Computed values

MoCl5 adsorbed on bare Mo(110), coverage 0.89 per nm², reacted: split into MoCl (on Mo) and 4 × Cl (on Mo), 4 Mo-Cl bonds opened; r2SCAN+rVV10 (remark: this method missed its lab check; other products may be lower); reactive adsorption energy from the gas (negative if exothermic) -8.87 eV
hexafluoroacetylacetone (enol) adsorbed on dried amorphous SiO2, with strained, exposed Si and 1.4 free OH per nm², coverage 0.69 per nm², reacted: split into C5HO2F6 (on Si) and H (on O), 1 O-H bond opened; ωB97M-V//r2SCAN+rVV10 (remark: the same calculation in r2SCAN+rVV10 missed its lab check; one small patch, and a learned potential made the glass; the surface is metastable, as it has a lower form; other products may be lower); reactive adsorption energy from the gas (negative if exothermic) -2.71 eV
AlMe3 adsorbed on Ge(100)-(2×1), with one SH and one H on each dimer, and every SH on the same side of the row, coverage 0.78 per nm², reacted: split into AlC2H7S (with SH from the surface, unbound) and CH3 (on Ge), 1 Al-C bond opened; r2SCAN+rVV10 (remark: not checked against measurements; counts from the monomer, though the vapour can be largely dimers; other products may be lower); reactive adsorption energy from the gas (negative if exothermic) -0.97 eV
CF/Si(100)-p(2×2), clean surface with buckled dimers, coverage 0.85 per nm², reacted: split into C (on Si) and F (on Si), 1 C-F bond opened; ωB97M-V//r2SCAN+rVV10 (remark: the same calculation in r2SCAN+rVV10 missed its lab check; other products may be lower); reactive adsorption energy from the gas (negative if exothermic) -5.60 eV
SiH₂ on am-HfO₂ with a surface OH concentration of 6.7×10¹⁴ cm⁻², coverage 0.84 per nm², reacted: SiOH3 (with OH from the surface, on O); r2SCAN+rVV10 (remark: not checked against measurements; one small patch, and a learned potential made the glass; other products may be lower); reactive adsorption energy from the gas (negative if exothermic) -1.08 eV
adsorbed HCOOH on a fluorinated wz-ZnO (101̄0) surface carrying 11.9 F atoms per nm², coverage 0.75 per nm², reacted: split into CHO2 (on Zn) and H (on O), 1 O-H bond opened; RPBE-D3//r2SCAN+rVV10 (remark: not checked against measurements; the surface is metastable, as it has a lower form; other products may be lower); reactive adsorption energy from the gas (negative if exothermic) -0.68 eV
GaEt3 adsorbed on bare W(110), coverage 0.88 per nm², reacted: split into GaC4H10 (on W) and C2H5 (on W), 1 Ga-C bond opened; r2SCAN+rVV10 (remark: this method missed its lab check; other products may be lower); reactive adsorption energy from the gas (negative if exothermic) -3.48 eV
AlMeCl2 adsorbed on Ir(111), with a quarter layer of O in fcc hollows (2×2), coverage 0.98 per nm², reacted: split into AlCl2 (on Ir and O) and CH3 (on O), 1 Al-C bond opened; r2SCAN+rVV10 (remark: not checked against measurements; counts from the monomer, though the vapour can be largely dimers; other products may be lower); reactive adsorption energy from the gas (negative if exothermic) -3.23 eV
CF₂ on fluorinated rutile TiO₂(110) (5.2 terminal F and 5.2 bridging F per nm²), coverage 0.87 per nm², reacted: CF4 (with F2 from the surface, unbound); r2SCAN+rVV10 (remark: not checked against measurements; electrons probably enter the slab's conduction band, so it's sensitive to the cell and method; depends on the slab's thickness; the surface is metastable, as it has a lower form; other products may be lower); reactive adsorption energy from the gas (negative if exothermic) -1.54 eV
In(NMe2)3 adsorbed on hydroxylated bixbyite In2O3(111), with 3.4 bridging OH per nm², coverage 0.56 per nm², reacted: InC6H19N3 (with H from the surface, on In and O); r2SCAN+rVV10 (remark: not checked against measurements; counts from the monomer, though the vapour can be largely dimers; other products may be lower); reactive adsorption energy from the gas (negative if exothermic) -3.37 eV
SiH₃ adsorbate on a bare α-Al₂O₃(0001) slab, coverage 0.73 per nm², reacted: split into SiH2 (on O) and H (on Al), 1 Si-H bond opened; ωB97M-V//r2SCAN+rVV10 (remark: not checked against measurements; other products may be lower); reactive adsorption energy from the gas (negative if exothermic) -1.52 eV
tBuCOOH adsorbed on bare TiN(100), coverage 0.86 per nm², reacted: split into C5H9O2 (on Ti) and H (on Ti), 1 O-H bond opened; rev-vdW-DF2 (remark: the same calculation in r2SCAN+rVV10 missed its lab check; other products may be lower); reactive adsorption energy from the gas (negative if exothermic) -2.10 eV